Computed values

In at the Σ19 (116)[11̄0] symmetric tilt grain boundary in bcc Mo, 1 solute atom per 0.61 nm² by RPBE (remark: the same calculation in r2SCAN missed its lab check) => segregation energy at the most stable site, relative to a substitutional site in bulk Mo (negative = favorable segregation) -1.32 eV